DFT results

## TaNi$_2$P$_2$ (space group P-3m1, trigonal)
DFT-PBEsol results
ΔH$_f$: -0.71 eV per atom

## Ga$_6$PAs$_5$ (space group C2, monoclinic)
DFT-r2SCAN results
volume per atom: 22.3 A^3/atom

## CaGe2O5 (space group P-1), Ti substituting for Ge (site 2 of 3), 1 in 12
DFT-HSE06 results
calculated largest energy gap near the Fermi level: 4.686 eV
calculated gap between the highest occupied and lowest unoccupied levels: 4.686 eV

## LaIrRhSb$_2$ (space group P4/nmm, tetragonal), (100)-oriented surface, 4.6 Å thin film
vdW-DF-cx results
electron work function: 3.55 eV

## HfTeSe4 (space group C2/m), sheet, 2 layers
optB88-vdW results
E$_{vac}$ − E$_{VBM}$: 5.78 eV

## Sr$_3$Ca$_4$Zn (space group P4/mmm, tetragonal), neutral Ca-on-Sr antisite (site 1 of 2), 32-atom host supercell, chemical potentials taken from the elemental phases
BEEF-vdW results
remark: doubtful: it includes the strain energy of another functional's geometry
formation energy: -0.04 eV

## WPd$_4$ (space group R-3m, rhombohedral), (10-11)-oriented surface, 7.1 Å thin film
HSE12s results
density of states within about 0.2 eV of the Fermi energy: 0.858 states/eV per atom

## θ-manganese mononitride, Cd dopant on a Mn site, 1 out of 16
DFT-r2SCAN results
density of states within about 0.4 eV of the Fermi energy: 0.273 states/eV per atom
degree of spin polarisation around E$_F$: 3.46 %
net spin magnetic moment per cell: 4.59 μB
maximum local spin moment: 3.556 μB

## TiNbSi$_4$ (space group C2/m, monoclinic), (001)-oriented surface, 14.3 Å thin film
DFT (LDA) results
electron work function: 4.47 eV

## Sc$_6$Rh$_5$Ge (space group Immm, orthorhombic)
DFT-HSE06 results
density of states within about 0.4 eV of the Fermi energy: 0.342 states/eV per atom

## PdGaO$_2$ (space group R-3m, rhombohedral), (11-20)-oriented surface, 4.4 Å thin film
DFT-PBEsol results
electron work function: 4.41 eV

## FeIrCo$_4$ (space group Pmmm, orthorhombic)
DFT (LDA) results
remark: not the ground state
density of states within about 0.2 eV of the Fermi energy: 1.669 states/eV per atom
degree of spin polarisation around E$_F$: -4.54 %
maximum local spin moment: 2.281 μB